## PbGe3 in P-4m2, No. 115, (110) plane strained biaxially by -1%
HSE06 results
DOS near EF (about ±0.2 eV): 0.035 states/eV per atom

## Ba2YZrO6 in C2/m, +0.75% biaxial strain in the (010) plane
SCAN results
DOS near EF (about ±0.2 eV): 1.014 states/eV per atom

## In2La2ZnMg in Immm, No. 71
PBEsol results
DOS near EF (about ±0.2 eV): 1.020 states/eV per atom
Hill-averaged shear modulus GH: 23.69 GPa
VRH-averaged elastic modulus E: 61.44 GPa
ν (Hill average): 0.296
longitudinal wave speed cL in a polycrystal: 3.623 km s⁻¹
transverse acoustic velocity vT in polycrystalline form: 1.948 km s⁻¹

## GaRuU in P-62m, No. 189, uniaxial [0001] strain of +2.25%
mBEEF results
DOS near EF (about ±0.2 eV): 1.577 states/eV per atom
degree of spin polarisation around EF: 52.88 %
highest spin moment of any atom: 1.957 Bohr magnetons

## Pt2NbS4Se2 in C2/m, No. 12, at 6 GPa
GFN1-xTB (tight binding) results
DOS near EF (about ±0.2 eV): 0.739 states/eV per atom

## Zr2Ti2O in P4/mmm, No. 123, (110) plane strained biaxially by +0.8%
r²SCAN results
DOS near EF (about ±0.2 eV): 0.981 states/eV per atom
strain energy per atom: 1.552 meV per atom
average in-plane stress (tensile positive): 2.038 GPa

## In3MgBa in I-4m2, No. 119, ε = +1.5% along [100], all other strain components zero
BEEF-vdW results
DOS near EF (about ±0.2 eV): 0.355 states/eV per atom
strain energy per atom: 1.139 meV per atom
uniaxial normal stress (compression negative): 0.798 GPa

## Fe5PtPdNi in Amm2, -0.5% biaxial strain in the (001) plane
PBEsol results
DOS near EF (about ±0.2 eV): 0.913 states/eV per atom
degree of spin polarisation around EF: -47.82 %
highest spin moment of any atom: 2.657 Bohr magnetons
strain energy per atom: 0.429 meV per atom
average in-plane stress (tensile positive): -0.918 GPa

## TaZr2Te6 in C2/m, No. 12, [100], [010] shear strain component = +3%
rev-vdW-DF2 results
DOS near EF (about ±0.2 eV): 0.482 states/eV per atom
strain energy per atom: 2.271 meV per atom
shear stress τ: 0.836 GPa

## Cu3AsSe4 in I-42m, +1.8% shear strain between [100] and [001]
r²SCAN results
DOS near EF (about ±0.2 eV): 0.258 states/eV per atom
strain energy per atom: 0.767 meV per atom
shear stress τ: 0.637 GPa

## Mn6ZnSn in P-6m2
AM05 results
remark: not the ground state
DOS near EF (about ±0.2 eV): 1.583 states/eV per atom
degree of spin polarisation around EF: 52.80 %
highest spin moment of any atom: 1.288 Bohr magnetons

## PdAuCu3In in P3m1
HSE06 results
DOS near EF (about ±0.2 eV): 0.267 states/eV per atom

## Ta3W3Mo2 in Immm
r2SCAN+rVV10 results
DOS near EF (about ±0.2 eV): 0.470 states/eV per atom

## TiGe in Cmmm, No. 65, fixed TiSi cell
MS2 results
DOS near EF (about ±0.2 eV): 0.482 states/eV per atom

## 1T-NbS2, at 2 GPa
LDA results
DOS near EF (about ±0.2 eV): 0.498 states/eV per atom
average electron speed at the Fermi level: 5.282 10⁵ m/s

## V3SiO in Cmcm, No. 63
PBEsol results
DOS near EF (about ±0.2 eV): 0.657 states/eV per atom

## Cu3Au-type Cu3Pt, uniaxial [110] strain of -3%
HSE06 results
DOS near EF (about ±0.2 eV): 0.242 states/eV per atom
strain energy per atom: 6.858 meV per atom
uniaxial normal stress (compression negative): -6.133 GPa

## ReVS4 in Cm, No. 8, at 4 GPa
LDA results
DOS near EF (about ±0.2 eV): 0.394 states/eV per atom

## CoTa4Ti5 in P4/mmm, No. 123
r²SCAN results
remark: doubtful: it relaxed to a cell whose proportions differ from the given one's by over 8%
DOS near EF (about ±0.2 eV): 1.222 states/eV per atom

## Ag4CaP2 in Cmmm, No. 65
MS2 results
DOS near EF (about ±0.2 eV): 0.252 states/eV per atom

## Ga3Ge2 in R-3m
r²SCAN results
DOS near EF (about ±0.2 eV): 0.360 states/eV per atom

## Ru2B3 in P6_3/mmc, No. 194, +2% equibiaxial strain in (11-20), other strain components zero
r²SCAN results
DOS near EF (about ±0.2 eV): 0.208 states/eV per atom
strain energy per atom: 18.32 meV per atom
average in-plane stress (tensile positive): 15.13 GPa

## ZnSnSe2 in P4/mmm, No. 123
PBEsol results
DOS near EF (about ±0.2 eV): 0.224 states/eV per atom
average electron speed at the Fermi level: 8.371 10⁵ m/s

## HfTiMo2N2 in Pm, +4.5% shear strain between [001] and [010]
LAK results
DOS near EF (about ±0.2 eV): 0.422 states/eV per atom